Calculated properties

Q: What does r2SCAN+rVV10 give for the reaction SiCl4(g) → SiCl3* + Cl* (dissociative adsorption) at the two atoms of one dimer (bare Si and bare Si) on otherwise H-passivated 3C-SiC(001)-2×1 (1.52 nm² cell)?
A: The d(Si-Si) of the new bond, product is 2.43 Å and the new Cl-Si bond length in the product is 2.06 Å.